Task: estimate the SevenNet-l3i5 (machine-learned potential) result for F1 K1 Rb2 Te1 in P4/mmm.
Answer: lowest optical phonon frequency at Γ (imaginary shown as negative) 33.87 cm⁻¹